First-principles data

* binding of H4SiO4 to [Sb(H3SiO4)(OH)2] in water to give [Sb(H3SiO4)2(OH)(H2O)], ligand, in any protonation state: silicate: LC-ωPBE-D3(BJ)/SMD//B3LYP-D4 with no outer waters (remark: not checked against measurements, and ωB97M-V/SMD's mean absolute error on binding constants is 9.3 log units) decimal logarithm of the equilibrium constant K at 25 °C -0.3
* reaction [Zr(OH)4(H2O)2] + C6H6O ⇌ [Zr(C6H5O)(OH)3(H2O)2] + H2O in aqueous solution, ligand, in any protonation state: phenolate: r2SCAN-D4/SMD//B3LYP-D4 with no outer waters (remark: not checked against measurements, and ωB97M-V/SMD's mean absolute error on binding constants is 9.3 log units) decimal logarithm of the equilibrium constant K at 25 °C 2.4
* the aqueous equilibrium [Zr(OH)4(H2O)2] + C6H9N3O2 ⇌ [Zr(C6H8N3O2)(OH)3] + 3 H2O, ligand, in any protonation state: L-histidinate: r2SCAN-D4/SMD//B3LYP-D4 with no outer waters (remark: not checked against measurements, and ωB97M-V/SMD's mean absolute error on binding constants is 9.3 log units) decimal logarithm of the equilibrium constant K at 25 °C 8.9
* the aqueous equilibrium [ReO3(OH)(H2O)] + H3PO4 ⇌ [ReO3(H2PO4)(H2O)2], ligand, in any protonation state: phosphate: DLPNO-CCSD(T)/CBS//B3LYP-D4 plus ωB97M-V/SMD solvation with no outer waters (remark: not checked against measurements, and ωB97M-V/SMD's mean absolute error on binding constants is 9.3 log units) decimal logarithm of the equilibrium constant K at 25 °C -0.2
* reaction [Ge(C2H4NO2)(OH)4]⁻ + C2H5NO2 ⇌ [Ge(C2H4NO2)2(OH)3]⁻ + H2O in aqueous solution, ligand, in any protonation state: glycinate: ωB97M-V/C-PCM//B3LYP-D4 with no outer waters (remark: not checked against measurements, and ωB97M-V/SMD's mean absolute error on binding constants is 9.3 log units) decimal logarithm of the equilibrium constant K at 25 °C 2.4
* the aqueous equilibrium [VO(OH)3] + C4H6O6 ⇌ [VO(C4H4O6)(OH)(H2O)2], ligand, in any protonation state: L-tartrate: PBE0-D3(BJ)/SMD//B3LYP-D4 with 12 explicit outer waters (remark: not checked against measurements, and ωB97M-V/SMD's mean absolute error on binding constants is 2.5 log units) decimal logarithm of the equilibrium constant K at 25 °C 1.2
* reaction [TiO(OH)4]²⁻ + C7H6O3 ⇌ [Ti(C7H4O3)(OH)4]²⁻ + H2O in aqueous solution, ligand, in any protonation state: salicylate: ωB97M-V/C-PCM//B3LYP-D4 with no outer waters (remark: not checked against measurements, and ωB97M-V/SMD's mean absolute error on binding constants is 9.3 log units) decimal logarithm of the equilibrium constant K at 25 °C 15.5
* the aqueous equilibrium [Zr(OH)2(H2O)6]²⁺ + C2H6O2 ⇌ [Zr(C2H5O2)(OH)(H2O)5]²⁺ + 2 H2O, ligand, in any protonation state: ethylene glycol: ωB97M-V/SMD//B3LYP-D4 with 12 explicit outer waters (remark: not checked against measurements, and ωB97M-V/SMD's mean absolute error on binding constants is 2.5 log units) decimal logarithm of the equilibrium constant K at 25 °C 0.9, ΔrG° at 25 °C -5.0 kJ mol⁻¹